- Cs2AuHgCl in P4/nmm: r2SCAN+rVV10 electron DOS mass mde 1.3 m₀, 300 K effective density of conduction-band states NC 3.6e+19 cm^-3, energy offset of the second conduction band from the first 1.30 eV, hole effective mass 0.20 m₀, hole DOS effective mass 0.50 m₀, hole effective density of states (Nv) at room temperature 8.9e+18 cm^-3